TlFeSe2 [C2/m, monoclinic] by r²SCAN => hole mass in the heaviest direction 3.96 mₑ, holes' distance to the next band at their edge 0.33 eV, electrons' least distance to the next band, among the states near their edge 0.00 eV, holes' least distance to the next band, among the states near their edge 0.12 eV
PbGe3Se4 [Pm, monoclinic] by r²SCAN => hole mass in the heaviest direction 8.97 mₑ, holes' distance to the next band at their edge 0.51 eV, electrons' least distance to the next band, among the states near their edge 0.47 eV, holes' least distance to the next band, among the states near their edge 0.36 eV, mean electron mass within the layers in r2SCAN 1.00 mₑ
gold monobromide [P42/ncm, tetragonal] by r²SCAN => hole mass in the heaviest direction 17.84 mₑ, holes' distance to the next band at their edge 0.00 eV, electrons' least distance to the next band, among the states near their edge 0.89 eV, holes' least distance to the next band, among the states near their edge 0.00 eV, mean electron mass within the layers in r2SCAN 0.69 mₑ
Sn2TeBr2 [R-3m, rhombohedral] by r²SCAN => hole mass in the heaviest direction 0.77 mₑ, holes' distance to the next band at their edge 1.15 eV, electrons' least distance to the next band, among the states near their edge 0.56 eV, holes' least distance to the next band, among the states near their edge 0.98 eV, mean hole mass within the layers in r2SCAN 0.52 mₑ
BaHf(BO3)2 [R-3, rhombohedral] by r²SCAN => hole mass in the heaviest direction 12.17 mₑ, holes' distance to the next band at their edge 0.22 eV, electrons' least distance to the next band, among the states near their edge 0.36 eV, holes' least distance to the next band, among the states near their edge 0.01 eV, distance from the electrons' edge to the other spin's 0.00 eV, distance from the holes' edge to the other spin's 0.00 eV
rhombohedral double perovskite Ba2BiSbO6 by r²SCAN => hole mass in the heaviest direction 0.82 mₑ, holes' distance to the next band at their edge 1.17 eV, electrons' least distance to the next band, among the states near their edge 2.29 eV, holes' least distance to the next band, among the states near their edge 1.08 eV
Cd2SiS4 [I-4] by r²SCAN (remark: or more) => hole mass in the heaviest direction 50 mₑ
Y4N2S3 [C2/m, monoclinic] by r2SCAN+rVV10 => hole mass in the heaviest direction 3.92 mₑ, holes' distance to the next band at their edge 0.88 eV, electrons' least distance to the next band, among the states near their edge 1.09 eV, holes' least distance to the next band, among the states near their edge 0.65 eV, limited density-of-states mass of the electrons 1.36 mₑ
CdPO3 [P-31m] by r²SCAN => hole mass in the heaviest direction 13.41 mₑ, holes' distance to the next band at their edge 0.92 eV, electrons' least distance to the next band, among the states near their edge 4.76 eV, holes' least distance to the next band, among the states near their edge 0.80 eV, mean hole mass within the layers in r2SCAN 13.41 mₑ
FeSnSe2 [Pmmn] by r²SCAN (remark: or more) => hole mass in the heaviest direction 50 mₑ
BaAg2GeSe4 [I222, orthorhombic] by r2SCAN+rVV10 => hole mass in the heaviest direction 0.61 mₑ, holes' distance to the next band at their edge 1.74 eV, electrons' least distance to the next band, among the states near their edge 1.68 eV, holes' least distance to the next band, among the states near their edge 1.65 eV, greatest mass of either carrier in any direction 0.61 mₑ
KCrSnS4 [P2/m] by r²SCAN (remark: or more) => hole mass in the heaviest direction 50 mₑ
InSb2S4I [C2/m, monoclinic] by r2SCAN+rVV10 => hole mass in the heaviest direction 3.16 mₑ, holes' distance to the next band at their edge 0.07 eV, electrons' least distance to the next band, among the states near their edge 0.27 eV, holes' least distance to the next band, among the states near their edge 0.00 eV, electron mass in the lightest direction within the layers 0.17 mₑ, ratio of the heaviest to the lightest electron mass within the layers 7.6
TlFeO2 [I-42d, tetragonal] by r²SCAN => hole mass in the heaviest direction 9.93 mₑ, holes' distance to the next band at their edge 0.44 eV, electrons' least distance to the next band, among the states near their edge 0.27 eV, holes' least distance to the next band, among the states near their edge 0.21 eV
AgYTe2 [P3m1, trigonal] by r²SCAN => hole mass in the heaviest direction 0.82 mₑ, density-of-states mass of the holes 1.55 mₑ, holes' distance to the next band at their edge 0.00 eV, holes' least distance to the next band, among the states near their edge 0.00 eV, complexity factor of the electrons 5.0
Cs2AgPBr6 [Fm-3m, cubic] by r2SCAN+rVV10 => hole mass in the heaviest direction 0.35 mₑ, holes' distance to the next band at their edge 1.13 eV, electrons' least distance to the next band, among the states near their edge 2.37 eV, holes' least distance to the next band, among the states near their edge 1.03 eV, greatest mass of either carrier in any direction 0.35 mₑ, greater of the two carriers' density-of-states masses 1.02 mₑ
barium monoxide [P63/mmc, hexagonal] by r²SCAN => hole mass in the heaviest direction 1.69 mₑ, holes' distance to the next band at their edge 0.53 eV, electrons' least distance to the next band, among the states near their edge 2.47 eV, holes' least distance to the next band, among the states near their edge 0.16 eV, distance from the electrons' edge to the other spin's 0.00 eV, distance from the holes' edge to the other spin's 0.00 eV
CsNiI3 [P63/mmc, hexagonal] by r2SCAN+rVV10 => hole mass in the heaviest direction 4.70 mₑ, holes' distance to the next band at their edge 0.06 eV, electrons' least distance to the next band, among the states near their edge 0.00 eV, holes' least distance to the next band, among the states near their edge 0.00 eV
gold monoiodide [Cmme, orthorhombic] by r²SCAN => hole mass in the heaviest direction 0.93 mₑ, density-of-states mass of the holes 0.56 mₑ, holes' distance to the next band at their edge 0.68 eV, holes' least distance to the next band, among the states near their edge 0.62 eV, greatest mass of either carrier in any direction 1.13 mₑ, greater of the two carriers' density-of-states masses 1.51 mₑ
LiBaSb [Pnma, orthorhombic] by r2SCAN+rVV10 => hole mass in the heaviest direction 0.84 mₑ, holes' distance to the next band at their edge 0.09 eV, electrons' least distance to the next band, among the states near their edge 0.32 eV, holes' least distance to the next band, among the states near their edge 0.03 eV, mean mass of the heavier carrier 0.51 mₑ
Zn2GaAsTe2 [Imm2, orthorhombic] by r2SCAN+rVV10 => hole mass in the heaviest direction 0.74 mₑ, holes' distance to the next band at their edge 0.03 eV, electrons' least distance to the next band, among the states near their edge 0.90 eV, holes' least distance to the next band, among the states near their edge 0.00 eV, distance from the electrons' edge to the other spin's 0.00 eV, distance from the holes' edge to the other spin's 0.00 eV
lead metagermanate [Pm-3m, cubic] by r²SCAN => hole mass in the heaviest direction 0.62 mₑ, holes' distance to the next band at their edge 1.47 eV, electrons' least distance to the next band, among the states near their edge 5.00 eV, holes' least distance to the next band, among the states near their edge 1.29 eV
Mn3GeS4 [Pm-3m] by r2SCAN+rVV10 => hole mass in the heaviest direction 0.09 mₑ, holes' distance to the next band at their edge 1.67 eV, electrons' least distance to the next band, among the states near their edge 0.00 eV, holes' least distance to the next band, among the states near their edge 1.57 eV
K3TlF4 [R3m, rhombohedral] by r²SCAN => hole mass in the heaviest direction 0.66 mₑ, holes' distance to the next band at their edge 2.83 eV, electrons' least distance to the next band, among the states near their edge 1.09 eV, holes' least distance to the next band, among the states near their edge 2.73 eV, mean mass of the heavier carrier 0.75 mₑ, ratio of the heavier carrier's mean mass to the lighter one's 1.14